## PtNiGe2 in Pmn21, -3% uniaxial strain along [010]
DFT (PBEsol) results
longest Pt bond length in the first coordination shell: 2.934 Å
average transverse strain: 1.309 %

## Pt3PdGeSi3 in Pm, no. 6, uniaxial strain ε = -1% along [100]
DFT-LDA results
longest Pt bond length in the first coordination shell: 2.950 Å
average transverse strain: 0.359 %

## Fe2PtNi intermetallic in Pmmm, no. 47, ε_biax = +4.5% in the (010) plane
DFT (PBEsol) results
longest Pt bond length in the first coordination shell: 2.727 Å
lattice strain perpendicular to the (010) planes: -5.213 %

## Pt3Cu intermetallic in Pmmm, no. 47, uniaxial strain ε = -2.4% along [001]
DFT (PBE) results
longest Pt bond length in the first coordination shell: 2.775 Å

## Pt2NiAg2Cu7 intermetallic in Pmm2, no. 25, ε_biax = -1% in the (001) plane
DFT-LDA results
longest Pt bond length in the first coordination shell: 2.712 Å
lattice strain perpendicular to the (001) planes: 1.436 %

## Mn2PtPd intermetallic in Pmmm, no. 47, uniaxial strain ε = +2.4% along [100]
DFT (PBEsol) results
longest Pt bond length in the first coordination shell: 2.822 Å
average transverse strain: -0.602 %

## Co2PtPd intermetallic in Cmmm, no. 65, uniaxial strain ε = +2% along [001]
DFT (PBE) results
longest Pt bond length in the first coordination shell: 2.734 Å
average transverse strain: -0.547 %

## platinum nickel germanide (PtNi3Ge4) in Pm, no. 6, ε_biax = +1% in the (100) plane
DFT (PBE) results
longest Pt bond length in the first coordination shell: 2.960 Å
lattice strain perpendicular to the (100) planes: -1.018 %

## ordered PtGe0.5Si0.5 in Pmc2_1, no. 26, uniaxial strain ε = -1.6% along [100]
DFT (PBEsol) results
longest Pt bond length in the first coordination shell: 2.960 Å
average transverse strain: 0.606 %

## tin platinum selenide (Sn3PtSe8) in C2/m, no. 12, ε_biax = -1% in the (001) plane
rev-vdW-DF2 results
longest Pt bond length in the first coordination shell: 2.541 Å
lattice strain perpendicular to the (001) planes: 0.505 %

## Fe4PtNi3 in Cmmm, +2% uniaxial strain along [010]
DFT (PBE) results
longest Pt bond length in the first coordination shell: 2.613 Å
average transverse strain: -0.618 %

## PtNiGeSi in Pm, no. 6, at p = 5 GPa
DFT (PBEsol) results
longest Pt bond length in the first coordination shell: 2.890 Å
ΔV/V_0: -2.644 %